[DFT (PBE)] trigonal HfV2C2Si [P3m1], -2.4% biaxial strain in the (0001) plane: relative change in the (0001) interplanar spacing = 2.411 %
[DFT-LDA] hexagonal Ba2AgAuSb2 [P-6m2], on the lattice of Ba2AgAuBi2 (remark: doubtful): electronic density of states near the Fermi level (within about 0.2 eV) = 0.033 states/eV per atom